DFT results

| Compound | Symmetry | Case | Theory | Work function [eV] |
|---|---|---|---|---|
| Ca$_{2}$VIr$_{3}$(10$\bar{1}$0) | P6$_{3}$/mmc | 9.5 Å slab | r2SCAN | 3.05 |
| Ir$_{2}$CoZn(1 1 0) | P4mm | 5.7 Å slab | HSEsol | 4.98 |
| SiBiTe$_{3}$ | - | substitutional Sn impurity at the Bi site in a sheet, with 25% tin | v2-sregTM | 4.95 |
| La$_{3}$AuZn$_{2}$ | - | slab cut parallel to the (110) plane, ≈8 Å thick, Au → Hg substitution at the outermost Au sites | r2SCAN | 3.28 |
| CaPtAl(0 1 0) | Pbcm | 7.5 Å slab | HSE06 | 3.21 |
| CaYPt$_{2}$(1 1 0) | Fm$\bar{3}$m | 4.9 Å slab | TM | 2.87 |
| TaPt$_{2}$ | - | slab cut parallel to the (001) plane, ≈10-Å-thick layer | optB86b-vdW | 5.13 |
| Ti$_{3}$VC$_{2}$Sb$_{2}$(11$\bar{2}$0) | P3m1 | 6.4 Å slab | HSE06 | 4.03 |
| LaCo$_{2}$Ga$_{5}$(0 1 0) | Immm | 10.2 Å slab | HSE06 | 3.91 |
| ScTaGa | P4/nmm | (001) surface, 14.9 Å film | PBEsol+SOC | 3.58 |
| Ca$_{2}$Pd$_{2}$Bi(1 0 0) | C2/c | 4.9 Å slab | r2SCAN | 2.86 |
| TaRuRhGe | - | slab cut parallel to the (100) plane, ≈8 Å thick, Rh → Ir substitution at the outermost Rh sites | r2SCAN | 4.69 |